{"compound": "portlandite (CaH2O2)", "method": "PBE+D3(BJ)", "static ε_r": 9.9}
{"compound": "Mg2CdZnSe4", "space_group": "No. 166", "method": "PBEsol", "remark": "doubtful", "static ε_r": 33.8}